DFT results

Within r2SCAN+U+rVV10, KMnBr3 [Pnma] is found to have a magnitude of the Mn quadrupole coupling constant of 16.8 MHz and a Mn NQR frequency ν_NQR (highest line) of 4.68 MHz.
Within DFT-r2SCAN, Ba₂Pt₄GeAs₃ [No. 115] is found to have a magnitude of the Ge quadrupole coupling constant of 47.8 MHz and a Ge NQR frequency ν_NQR (highest line) of 7.96 MHz.
Within DFT-r2SCAN, Li3AlMo2O6(AsO4)2 [P-1] is found to have a magnitude of the Mo quadrupole coupling constant of 2.86 MHz, a Mo NQR frequency ν_NQR (highest line) of 0.760 MHz, an electric field gradient Vzz at As of 6.18 ×10²¹ V/m², an EFG asymmetry parameter η at the As site of 0.51, a magnitude of the As quadrupole coupling constant of 46.5 MHz and an As NQR frequency ν_NQR (highest line) of 24.2 MHz.
Within DFT-r2SCAN, Sc₈CoAl₂ [No. 71] is found to have a magnitude of the Al quadrupole coupling constant of 2.83 MHz and an Al NQR frequency ν_NQR (highest line) of 0.827 MHz.
ordered IrTeBr₀.₅Cl₀.₅ [No. 25] was studied in r2SCAN+rVV10, where its magnitude of the Cl quadrupole coupling constant equals 29.6 MHz and its Cl NQR frequency ν_NQR (highest line) equals 15.5 MHz.
Within r2SCAN+U, BiCr(PO₄)₂ [No. 164] is found to have a magnitude of the Cr quadrupole coupling constant of 3.17 MHz, a Cr NQR frequency ν_NQR (highest line) of 1.59 MHz, an electric field gradient Vzz at P of -2.32 ×10²¹ V/m² and an EFG asymmetry parameter η at the P site of 0.00.
Within r2SCAN+rVV10, Tl₂Ag₂HfSe₄ [No. 12] is found to have a magnitude of the Hf quadrupole coupling constant of 771 MHz and a Hf NQR frequency ν_NQR (highest line) of 154 MHz.
Within DFT-r2SCAN, La₃Pd₂Zn₂Ge₄ [No. 71] is found to have a magnitude of the Zn quadrupole coupling constant of 8.38 MHz and a Zn NQR frequency ν_NQR (highest line) of 2.42 MHz.
Na₂Li₂NpO₄ [No. 12] was studied in r2SCAN+U, where its magnitude of the Li quadrupole coupling constant equals 0.159 MHz and its Li NQR frequency ν_NQR (highest line) equals 0.085 MHz.
La₂PdPtZn [No. 11] was studied in DFT-r2SCAN, where its magnitude of the Zn quadrupole coupling constant equals 8.87 MHz and its Zn NQR frequency ν_NQR (highest line) equals 2.66 MHz.
Ti₃PdPt₂Zn₂Al [No. 38] was studied in DFT-r2SCAN, where its magnitude of the Zn quadrupole coupling constant equals 14.4 MHz, its Zn NQR frequency ν_NQR (highest line) equals 4.28 MHz, its electric field gradient Vzz at Al equals 1.62 ×10²¹ V/m², its EFG asymmetry parameter η at the Al site equals 0.24, its magnitude of the Al quadrupole coupling constant equals 5.74 MHz and its Al NQR frequency ν_NQR (highest line) equals 1.70 MHz.
GeAsP [No. 5] was studied in r2SCAN+rVV10, where its magnitude of the As quadrupole coupling constant equals 98.9 MHz, its As NQR frequency ν_NQR (highest line) equals 57.1 MHz, its electric field gradient Vzz at P equals -7.14 ×10²¹ V/m² and its EFG asymmetry parameter η at the P site equals 0.61.